First-principles data

Compound  Symmetry  Case  Theory  Result
Chevrel-phase Mo6InSe8  R-3  +1% biaxial strain in the (0001) plane  DFT-PBEsol  length of lattice vector a 9.525 Å; c 11.85 Å; theoretical density 7.076 g cm⁻³; mean nearest-neighbour (NN) spacing 2.547 Å; minimum distance from Se to its nearest neighbors 2.499 Å; longest Se–neighbour distance in the first coordination sphere 2.700 Å
Pd5Hg  P3m1  +0.5% biaxial strain in the (11-20) plane  DFT-PBE  length of lattice vector a 2.886 Å; c 27.39 Å; theoretical density 12.39 g cm⁻³; mean nearest-neighbour (NN) spacing 2.796 Å; minimum distance from Hg to its nearest neighbors 2.861 Å; longest Hg–neighbour distance in the first coordination sphere 2.902 Å
rhombohedral LiSbTe₂  R3̄m, #166  ε_biax = -1% in the (0001) plane  DFT-PBE  length of lattice vector a 4.298 Å; c 21.32 Å; theoretical density 5.609 g cm⁻³; mean nearest-neighbour (NN) spacing 3.035 Å; minimum distance from Sb to its nearest neighbors 3.087 Å; longest Sb–neighbour distance in the first coordination sphere 3.087 Å
monoclinic SnSi₂Ge₃  Cc, #9  ε_biax = +0.75% in the (001) plane  DFT-r2SCAN  length of lattice vector a 7.059 Å; b-axis length 12.25 Å; c 6.985 Å; theoretical density 4.579 g cm⁻³; mean nearest-neighbour (NN) spacing 2.442 Å; minimum distance from Sn to its nearest neighbors 2.604 Å
monoclinic NaLiC₂ (sodium lithium carbide)  C2, #5  -  DFT-PBE  length of lattice vector a 6.532 Å; b-axis length 6.175 Å; c 9.542 Å; theoretical density 1.423 g cm⁻³; mean nearest-neighbour (NN) spacing 1.800 Å; lattice angle β of the conventional cell 101.1 degrees
rhombohedral Bi₂Sb₂S₃Te₃  R3m, #160  ε_biax = +3% in the (001) plane  PBE+D3(BJ)  length of lattice vector a 4.259 Å; c 55.15 Å; theoretical density 6.556 g cm⁻³; mean nearest-neighbour (NN) spacing 2.940 Å; minimum distance from Bi to its nearest neighbors 2.795 Å; longest Bi–neighbour distance in the first coordination sphere 3.051 Å
tetragonal Sr₂TiSnO₆ (strontium titanium tin oxide)  I4/m, #87  -0.75% axial strain in the [001] direction  DFT-PBEsol  length of lattice vector a 5.598 Å; c 7.969 Å; theoretical density 5.823 g cm⁻³; mean nearest-neighbour (NN) spacing 2.087 Å; minimum distance from Ti to its nearest neighbors 1.942 Å; longest Ti–neighbour distance in the first coordination sphere 1.957 Å
monoclinic Co₂GeSi  P2₁, #4  ε_biax = -0.5% in the (001) plane  DFT-PBEsol  length of lattice vector a 4.462 Å; b-axis length 4.464 Å; c 4.517 Å; theoretical density 8.069 g cm⁻³; mean nearest-neighbour (NN) spacing 2.322 Å; minimum distance from Si to its nearest neighbors 2.308 Å
rhombohedral Ti₃Nb₂N₅ (titanium niobium nitride)  R3̄m, #166  -  DFT-PBEsol  length of lattice vector a 3.005 Å; c 37.52 Å; theoretical density 6.781 g cm⁻³; mean nearest-neighbour (NN) spacing 2.127 Å; minimum distance from N to its nearest neighbors 2.094 Å; longest N–neighbour distance in the first coordination sphere 2.197 Å
HfVTiO6  P3m1  -  DFT (LDA)  length of lattice vector a 3.417 Å; c 8.212 Å; theoretical density 7.463 g cm⁻³; mean nearest-neighbour (NN) spacing 2.021 Å; minimum distance from V to its nearest neighbors 1.929 Å; longest V–neighbour distance in the first coordination sphere 2.058 Å
orthorhombic Ta₂NbAsO₁₀  Amm2, #38  ε_biax = +1.5% in the (001) plane  DFT-PBE  length of lattice vector a 7.128 Å; b-axis length 7.140 Å; c 9.189 Å; theoretical density 4.898 g cm⁻³; mean nearest-neighbour (NN) spacing 1.825 Å; minimum distance from O to its nearest neighbors 1.721 Å
trigonal Sc₂Ge₂Te₅  P3̄m1, #164  ε_biax = +3% in the (0001) plane  rev-vdW-DF2  length of lattice vector a 4.294 Å; c 16.69 Å; theoretical density 5.440 g cm⁻³; mean nearest-neighbour (NN) spacing 2.946 Å; minimum distance from Te to its nearest neighbors 2.866 Å; longest Te–neighbour distance in the first coordination sphere 3.099 Å
hexagonal WSeTe  P6̄m2, #187  ε_biax = -1.5% in the (0001) plane  PBE+D3(BJ)  length of lattice vector a 3.333 Å; c 13.37 Å; theoretical density 10.08 g cm⁻³; mean nearest-neighbour (NN) spacing 2.623 Å; minimum distance from Se to its nearest neighbors 2.545 Å; longest Se–neighbour distance in the first coordination sphere 2.545 Å
rhombohedral NiAgCu₂ intermetallic  R3m, #160  +2% axial strain in the [0001] direction  DFT-PBE  length of lattice vector a 2.661 Å; c 26.16 Å; theoretical density 9.115 g cm⁻³; mean nearest-neighbour (NN) spacing 2.571 Å; minimum distance from Ag to its nearest neighbors 2.661 Å; longest Ag–neighbour distance in the first coordination sphere 2.815 Å
orthorhombic ZrTi₂VSi₄ (zirconium titanium vanadium silicide)  Pmmm, #47  under 5 GPa  DFT-PBEsol  length of lattice vector a 3.550 Å; b-axis length 4.227 Å; c 7.547 Å; theoretical density 5.135 g cm⁻³; mean nearest-neighbour (NN) spacing 2.556 Å; minimum distance from Ti to its nearest neighbors 2.512 Å
orthorhombic Ga₃AsSb₂  Imm2, #44  -1.6% axial strain in the [100] direction  DFT-PBE  length of lattice vector a 4.223 Å; b-axis length 12.86 Å; c 6.087 Å; theoretical density 5.300 g cm⁻³; mean nearest-neighbour (NN) spacing 2.554 Å; minimum distance from Ga to its nearest neighbors 2.494 Å